Calculated properties

1. SiO₂/4H-SiC (polar faces, model 3), C atom (bonded to 1 P at 1.83 Å and 3 Si at 1.94 to 2.02 Å; bonded to the added P; 1.2 Å into the 4H-SiC from the interface at the Si face (0001) of 4H-SiC) at a Si dangling bond (backed by three C) with P in place of the Si (charge +1; spin moment 1 μB; 0.8 Å into the 4H-SiC from the interface at the Si face (0001) of 4H-SiC) in a stack: HSE06 ΔSCF (remark: atoms' shifts narrowly missed their lab check; one small model of the interface; the mean of any spin-split line) C 1s XPS chemical shift from the mean binding energy in the defect-free 4H-SiC interior 1.77 eV
2. clean (1̄11)-oriented monoclinic ZrO₂ surface, C atom (in C3H9Si; bonded to 3 H and Si; one of 3 alike) of reacted SiMe3(OMe) (split into C3H9Si (on O) and CH3O (on Zr)), surface coverage 0.75 nm⁻²: PBEsol ΔSCF on r2SCAN+rVV10 geometries (remark: not checked against measurements; other products may be lower) C 1s core-level shift vs. C bonded to 3 H and Si in gas-phase SiMe3(OMe) -0.31 eV
3. gaseous 1-methylcyclopentadiene (MeCpH), C atom (bonded to H and 2 C; C-C 1.35 to 1.46 Å; the lower in binding energy of 2 such), one molecule in free space: all-electron r2SCAN ΔSCF on r2SCAN+rVV10 geometries shift in C 1s core ionisation energy relative to carbon attached to 4 H in CH₄ gas -0.95 eV
4. hydroxylated α-Al2O3(0001), with 15.3 bridging OH per nm², C atom (in C4H10AlO; bonded to 3 H and C; one of 2 alike) of the adsorbed product of the step O-AlEt2* + H2O2 → O-AlEt(OEt)* + H2O (earlier: AlEt3 monomer binds at O-H and loses Et as C2H6), coverage 0.73 per nm²: r2SCAN ΔSCF on r2SCAN+rVV10 geometries (remark: not checked against measurements; the product may have lower forms) C 1s chemical shift ΔE_b against C with 3 H and one C as neighbours in a free triethylaluminium (TEAl) molecule -1.53 eV, carbon 1s initial-state core-level shift relative to C bonded to 3 H and C in gaseous AlEt3 -0.72 eV, final-state component of the C 1s core-level shift (CLS) vs. C bonded to 3 H and C in gas-phase triethylaluminum -0.81 eV
5. clean (101̄0) surface of wurtzite ZnO, C atom (in C4H10AlO; bonded to 3 H and C; one of 2 alike) of the adsorbed product of the step AlMe2(OiPr) → AlMe(OiPr)* + Me*, surface coverage 0.75 nm⁻²: PBEsol ΔSCF on r2SCAN+rVV10 geometries (remark: not checked against measurements; the product may have lower forms) C 1s core-level shift with respect to C bound to 3 H and one C in gas-phase dimethylaluminum isopropoxide (DMAI) -0.57 eV
6. pristine C54 TiSi₂(001), C atom (bonded to 2 H, N and C; one of 6 alike) of intact adsorbed Ta(NtBu)(NEt2)3, surface coverage 0.64 nm⁻²: RPBE ΔSCF on r2SCAN+rVV10 geometries (remark: not checked against measurements; the thin slab distorts; the surface is metastable, as it has a lower form; partly dissociated, with a bond stretched by over 18%; at best metastable, as a reacted form is lower; a bond of the surface opens) core-level C 1s binding-energy shift (relative to C bonded to 2 H, N and C in gaseous Ta(NtBu)(NEt2)3, a mean over 6 such atoms, after adding the adsorbate-free surface's work function) -1.50 eV
7. α-quartz SiO₂(101̄0) carrying 7.6 nm⁻² of vicinal silanols, C atom (bonded to 3 H and Al; C-Al 1.97 Å) of intact adsorbed AlMe3, surface coverage 0.76 nm⁻²: r2SCAN ΔSCF on r2SCAN+rVV10 geometries (remark: not checked against measurements) ΔE_B(C 1s) relative to gaseous Me3Al (reference C bound to 3 H and Al) -1.14 eV, initial-state C 1s CLS (ref.: C bonded to 3 H and Al in gas-phase TMA, AlMe3) -0.47 eV, C 1s core-level shift, final-state (screening) term, referenced to C bound to 3 H and Al in gaseous Al(CH3)3 -0.67 eV
8. pristine Rh(111), C atom (in C5H7O2; bonded to H and 2 C, and to Rh of the surface) of the adsorbed product of the step Cu(acac)2 → Cu(acac)* + acac*, surface coverage 1.01 nm⁻²: RPBE ΔSCF on r2SCAN+rVV10 geometries (remark: not checked against measurements; the product may have lower forms) C 1s BE shift from C with 4 bonded H neighbors in CH₄ vapor (WF of the adsorbate-free surface added) -2.00 eV
9. hydroxylated (001) surface of monoclinic HfO₂ with 7.6 bridging OH groups per nm², C atom (bonded to 2 O, and to O of the surface) of intact adsorbed CO2, surface coverage 0.95 nm⁻²: HSE06 ΔSCF on r2SCAN+rVV10 geometries (remark: not checked against measurements; a bond of the surface opens) shift in C 1s core ionisation energy relative to carbon attached to 2 O in CO₂ gas -3.37 eV
10. bare TiN (100) substrate, C atom (in C6H18N3Sn; bonded to 3 H and N; one of 6 alike) of the adsorbed product of the step Sn(NMe2)4 → Sn(NMe2)3* + NMe2*, surface coverage 0.86 nm⁻²: RPBE ΔSCF on r2SCAN+rVV10 geometries (remark: not checked against measurements; the product may have lower forms; the hole is probably overscreened in this small cell) vacuum-referenced C 1s binding-energy shift (using the adsorbate-free surface work function) relative to C bonded to 3 H and N in gaseous Sn(NMe2)4 -2.02 eV
11. amorphous Ta2O5 with 4.7 OH per nm², C atom (in C3H7AlO; bonded to H, O and 2 C) of the adsorbed product of the step O-H* + O-AlMe(OiPr)* → (O)2Al(OiPr)* + CH4 (earlier: AlMe2(OiPr) monomer binds at O-H and loses Me as CH4), coverage 0.79 per nm²: HSE06 ΔSCF on r2SCAN+rVV10 geometries (remark: not checked against measurements; one small patch, and a learned potential made the glass; the surface is metastable, as it has a lower form; the product may have lower forms) C 1s core-level shift with respect to C bound to H, O and 2 C in gas-phase dimethylaluminum isopropoxide -0.71 eV
12. bare NiSi(010), in the setting Pnma, whose b is the shortest axis, C atom (in C6H18N3Sn; bonded to 3 H and N; one of 6 alike) of reacted Sn(NMe2)4 (split into C6H18N3Sn (on Ni and Si) and C2H6N (on Si)), coverage 0.44 per nm²: PBEsol ΔSCF on r2SCAN+rVV10 geometries (remark: not checked against measurements; the thin slab distorts; the surface is metastable, as it has a lower form; other products may be lower) vacuum-referenced C 1s binding-energy shift (using the adsorbate-free surface work function) relative to C bonded to 3 H and N in gaseous Sn(NMe2)4 -0.67 eV